the study of doping limits (r2SCAN+rVV10, against HSE06's band edges) gives Al2SbAs (Pmc2_1) an E_pin(p-type) − E_VBM of -0.83 eV and an n-type doping limit below the conduction band minimum of -0.29 eV. DFT-r2SCAN gives the aluminum vanadium oxide Al2VO5 (Cmcm) a calculated density of 3.87 g/cm³, a formation energy ΔEcp relative to the most competing phases of 51 meV atom⁻¹ and a cohesive energy of 6.26 eV atom⁻¹. DFT-r2SCAN predicts that Na2MoO4 (R-3) has a net magnetic moment μ of 0.0 μB/atom. HSE06 with spin-orbit coupling where it matters, averaged at 300 K, over all directions gives MgBe2SeS2 (Imm2) an avg. mh* at the HSE06 level of 0.71 m_e.